Computed values

formula & space group & system & theory & remark & result \\
\hline
ScZr5N4 & C2/m & (11-2) surface & DFT-r2SCAN & - & surface energy per unit area 1.56 J/m2 \\
trigonal V$_6$C$_5$ & - & - & DFT-r2SCAN & - & mean interband contribution to Im ε between 800 and 2500 nm 48.5; average C$_{abs}$/V of a small sphere in water (λ = 700–1350 nm) 4.4 μm² per μm³; average C$_{abs}$/V of a small sphere in water (λ = 400–700 nm) 14.7 μm² per μm³ \\
TaTmB$_4$ & #55 & (110) facet & DFT-r2SCAN & - & surface energy per unit area 2.70 J/m2 \\
La2O2Te & I4/mmm & - & DFT-HSE06 & - & E$_{form}$ -3.18 eV per atom \\
ZrHf$_4$N$_4$ & #87 & (001) facet & DFT-r2SCAN & - & workfunction 2.58 eV \\
PtNi$_7$Si$_8$ & #2 & (100) facet, nonmagnetic calculation & DFT-r2SCAN & - & surface energy per unit area 1.83 J/m2 \\
RuAsTe & P21/c & - & derived from AMSET without the carriers' screening of phonons (r2SCAN's bands fitted to HSE06's, with spin-orbit coupling), and from the phonons' Boltzmann equation (r2SCAN+rVV10) & - & figure of merit zT at 600 K and optimal electron doping, with κ$_l$ scaled from its 300 K value 0.154 \\
rock-salt LiBr & Fm-3m & - & DD-RSH-CAM with spin-orbit coupling & - & calculated excess of the smallest direct bandgap over the fundamental bandgap at the DD-RSH-CAM level 0.00 eV \\
BaCuZnF7 & P21/c & element: Cu & r2SCAN+U+V (U and V by linear response) & - & fundamental gap from Hubbard-corrected r2SCAN (r2SCAN+U+V) 2.15 eV \\
NiKIO$_6$ & #149 & (11-20) facet, nonmagnetic calculation & r2SCAN+U & - & surface energy per unit area 0.86 J/m2 \\
CsTlSiS3 & C2/m & - & r2SCAN+rVV10 & - & net spin moment 0.00 μB per atom \\
Be$_2$Co$_3$B & #63 & - & DFT-r2SCAN & the magnetic order is undecided & largest atom-resolved magnetic moment 1.78 μ_B; spontaneous magnetization 0.53 T; unsigned degree of spin polarisation at E$_F$ 12 %; energy of the lowest non-ferromagnetic order relative to the ferromagnetic state 2 meV per magnetic atom \\
Co5Al6 & P-3m1 & - & DFT-r2SCAN & - & net spin moment 0.00 μB per atom \\
Mg3BN3 & P63/mmc & - & r2SCANh & - & E$_{form}$ -1.04 eV per atom \\
CaSc4O6 & C2/m & - & DFT-r2SCAN & - & cell volume per atom 12.1 Å3/atom \\
ZrCaAs$_2$ & #166 & - & linear response in r2SCAN & - & λ$_{ep}$ (r2SCAN) 0.17 \\
CuLa$_4$LiO$_8$ & #65 & - & DFT-r2SCAN & with a line 84% as strong at 121 cm⁻¹ & wavenumber of the strongest IR band 284 cm⁻¹ \\
CdCu$_2$GeTe$_2$Se$_2$ & #42 & temperature: 600, bands: hse06, doping: 19 & Boltzmann transport at a constant relaxation time (r2SCAN's bands fitted to HSE06's, with spin-orbit coupling) & - & CRTA Seebeck coefficient α at n$_h$ = 10¹⁹ cm⁻³ and T = 600 K 325 μV K⁻¹; conductivity mass of holes (p = 10¹⁹ cm⁻³, T = 600 K) 0.49 mₑ; Fermi surface complexity factor at a hole concentration of 10¹⁹ cm⁻³ and 600 K 1.4; (S²σ)_max for hole doping (CRTA, τ = 10 fs, T = 600 K) 22.7 μW/(cm K²); maximum p-type power factor along the best axis at 600 K (τ = 10 fs) 43.4 μW/(cm K²); thermoelectric power factor (PF) anisotropy ratio, best/worst axis, with hole doping optimised for the best axis (T = 600 K) 3.2 \\
CdInAsS & R3m & - & Boltzmann equation in r2SCAN+rVV10 & - & fractional contribution of intermode tunnelling to κ$_{ph}$ at T = 300 K from the phonon Boltzmann equation in r2SCAN 1.00 %; ratio of maximum to minimum directional lattice thermal conductivity at 300 K from the Boltzmann transport equation with the r2SCAN functional 1.00; lowest principal lattice thermal conductivity at 300 K from the phonon Boltzmann equation with r2SCAN force constants 12.68 W/(m·K); mean fractional phonon linewidth at T = 300 K from r²SCAN Boltzmann transport calculations 1.10 %; mean phonon thermal conductivity κ$_{ph}$ at 300 K calculated using r2SCAN with van der Waals corrections 12.7 W/(m·K) \\
orthorhombic MgSiN$_2$ & #33 & - & r2SCAN+rVV10 & - & net spin moment 0.00 μB per atom \\
NiLi$_2$O$_3$ & #12 & - & DFT-r2SCAN & - & net spin moment 0.00 μB per atom \\
Cd$_4$RbP$_3$ & #123 & - & r2SCAN+rVV10 & - & phononic thermal conductivity κ$_{ph}$ parallel to the crystallographic a axis at 300 K from the BTE at the r2SCAN level 1.59 W/(m·K); lattice contribution to the thermal conductivity along b at 300 K (Boltzmann transport, r2SCAN meta-GGA) 1.59 W/(m·K); κ$_L$,c(300 K) from DFT (r2SCAN) + phonon BTE 0.52 W/(m·K); thermal-conductivity-weighted median phonon mean free path at 300 K from r2SCAN BTE calculations 8.8 nm; Tr(κ$_L$)/3 of the isotopically pure material at 300 K (BTE, r2SCAN functional) 1.24 W/(m·K); four-phonon scattering rate of heat-carrying phonons normalized to their total rate at 300 K (Boltzmann equation, r2SCAN functional) 19.1 % \\
Ca3Ga4O9 & Cmm2 & - & r2SCAN0 & without LO-TO splitting & top zone-centre optical mode 819 cm⁻¹ \\
AlPd$_5$Mg$_2$ & #55 & (041) facet & DFT-r2SCAN & - & surface energy per unit area 1.52 J/m2 \\